Computed values

Formula & Case & Theory & Remark & Result \\
\hline
MoS₂ (4 layers, AbA/BaB/AcA/CaC polytype) & sites lettered from the bottom, anions in capitals & optB86b-vdW & not checked against measurements & mean electrostatic potential at layer 2's atoms minus layer 1's (from the bottom) 7.8 mV; mean electrostatic potential at layer 3's atoms minus layer 2's (from the bottom) -57.9 mV; mean electrostatic potential at layer 4's atoms minus layer 3's (from the bottom) -9.1 mV \\
5-layer stack of WS2 in AbA CaC BcB AbA BaB stacking & sites lettered from the bottom, anions in capitals & LDA & not checked against measurements & mean electrostatic potential at layer 2's atoms minus layer 1's (from the bottom) 91.1 mV; mean electrostatic potential at layer 3's atoms minus layer 2's (from the bottom) 78.8 mV; mean electrostatic potential at layer 4's atoms minus layer 3's (from the bottom) 77.9 mV; mean electrostatic potential at layer 5's atoms minus layer 4's (from the bottom) -12.2 mV \\
5-layer stack of BN in Ab Ba Ac Ca Ac stacking & sites lettered from the bottom, anions in capitals & rev-vdW-DF2 & not checked against measurements & mean electrostatic potential at layer 2's atoms minus layer 1's (from the bottom) 30.6 mV; mean electrostatic potential at layer 3's atoms minus layer 2's (from the bottom) 137.9 mV; mean electrostatic potential at layer 4's atoms minus layer 3's (from the bottom) 3.0 mV; mean electrostatic potential at layer 5's atoms minus layer 4's (from the bottom) -28.4 mV \\
a 5-layer stack of WSe2 in AbA CaC AbA CaC AbA stacking & sites lettered from the bottom, anions in capitals & rev-vdW-DF2 with spin-orbit coupling & not checked against measurements & mean electrostatic potential at layer 2's atoms minus layer 1's (from the bottom) 59.8 mV; mean electrostatic potential at layer 3's atoms minus layer 2's (from the bottom) -49.1 mV; mean electrostatic potential at layer 4's atoms minus layer 3's (from the bottom) 49.1 mV; mean electrostatic potential at layer 5's atoms minus layer 4's (from the bottom) -59.8 mV \\
a 4-layer stack of H-MoTe2 in AbA CaC BcB CbC stacking & sites lettered from the bottom, anions in capitals & rev-vdW-DF2 with spin-orbit coupling & not checked against measurements & mean electrostatic potential at layer 2's atoms minus layer 1's (from the bottom) 65.5 mV; mean electrostatic potential at layer 3's atoms minus layer 2's (from the bottom) 57.7 mV; mean electrostatic potential at layer 4's atoms minus layer 3's (from the bottom) -6.5 mV \\
few-layer MoSe₂ (N = 3, stacking order AbA BcB AbA) & sites lettered from the bottom, anions in capitals & r2SCAN+rVV10 & not checked against measurements & mean electrostatic potential at layer 2's atoms minus layer 1's (from the bottom) -38.8 mV; electron transfer upward from layer 1 to layer 2 1.43 ×10¹² cm⁻²; mean electrostatic potential at layer 3's atoms minus layer 2's (from the bottom) 38.8 mV; electron transfer upward from layer 2 to layer 3 -1.43 ×10¹² cm⁻² \\